First-principles data

hybrid DFT (HSE06) predicts that Cu2MoTe4 [I-42m] has a calculated Eg (direct) of 0.99 eV, a calculated band gap including spin-orbit coupling of 0.70 eV and a calculated minimum direct band gap with spin-orbit coupling of 0.91 eV.
DFT (r2SCAN) gives Sr2Pt3ZnSi4 [P-4m2] an ε2 at 0.5 eV excluding the intraband (Drude) term of 59, an ε2 at 0.75 eV excluding the intraband (Drude) term of 42, an ε2 at 1 eV excluding the intraband (Drude) term of 22, an ε2 at 1.25 eV excluding the intraband (Drude) term of 22, an ε2 at 1.5 eV excluding the intraband (Drude) term of 20 and an ε2 at 2 eV excluding the intraband (Drude) term of 12.
DFT (r2SCAN) gives TbCu4Al8 [I4/mmm] an absorption cross section per unit volume of a small sphere in water from 400 to 700 nm of 9.0 μm²/μm³ and an absorption cross section per unit volume of a small sphere in water from 700 to 1350 nm of 3.4 μm²/μm³.
r²SCAN + SOC predicts that Tl3PaSn2S6 [C2/m] has a valence-band spin splitting of 0.00 meV, a valence-band linear Rashba/Dresselhaus spin-splitting coefficient of 0.00 eV Å, a spin-orbit-induced spin splitting in the conduction band of 0.00 meV and a conduction-band spin-splitting constant α of 0.00 eV Å.